Calculated properties

Task: estimate the AM05 result for a (010)-oriented HfSnS4 surface (Pc) (d_slab = 12.6 Å).
Answer: calculated energy gap 0.65 eV

Q: What does HSE06@PBE give for the (001) surface of CaSeO4 (I41/a) (5.8 Å film)?
A: The calculated energy gap is 5.66 eV.

Task: estimate the DFT-PBE result for NiCuAl2 (P4/mmm).
Answer: length of lattice vector a 2.923 angstrom and lattice parameter c 5.938 angstrom

Task: estimate the DFT-r2SCAN result for CoAgAl2 (P4/mmm).
Answer: magnetic moment 0.15 μB per atom

Q: What does DFT-PBE give for a neutral Li interstitial in SiGe (Imm2) (under -1.2% of biaxial strain in the (110) plane, 32-atom cell, Si-rich)?
A: The formation energy is 0.46 eV.

Task: estimate the DFT-PBE result for the (001) surface of Ti2CrSi6 (C222) (12.9 Å film) (remark: doubtful).
Answer: E_surf 1.82 J/m^2

Task: estimate the revPBE+D3(BJ) result for the (11-20) surface of Cd2SSe (P3m1) (6.4 Å film).
Answer: ionization potential (IP) 5.85 eV

Q: What does DFT-PBE give for the (100) surface of VWMoSi6 (Fmm2) (4.5 Å film)?
A: The mean nearest-neighbour distance is 2.499 angstrom, the vertical distance between the film's topmost and bottommost nuclei is 2.593 angstrom and the shortest interatomic distance is 2.453 angstrom.

Task: estimate the MACE-MPA-0 (machine-learned potential) result for K_i× in KNaTe (Pnma) (24-site supercell, all Δμ = 0 relative to the elemental phases).
Answer: formation energy 0.79 eV

Q: What does HSE06@PBE give for a neutral O vacancy (next to 2 Hf) in HfZrO4 (P-4m2) (24-atom cell)?
A: The calculated maximum gap around the Fermi energy is 3.679 eV and the calculated occupied-unoccupied gap is 2.174 eV.

Q: What does DFT-r2SCAN give for B4N2AsP (P1)?
A: The density of states N(E) averaged over approximately E_F ± 0.4 eV is 0.112 states/eV per atom.

Task: estimate the HSE06@PBE result for a sheet of GeAsSe (Pnna) (3 layers).
Answer: ionization potential (IP) 6.11 eV